Simulation summary

## a-GaZnO (Ga:Zn = 1:5), Zn atom (bonded to 5 O at 2.01 to 2.34 Å), defect-free, quenched sample 5
HSE06 on r2SCAN geometries results
remark: such values missed their lab check; a learned potential made the glass; the sign means little, as η is near 1
quadrupole coupling C_Q of ⁶⁷Zn: 13.1 MHz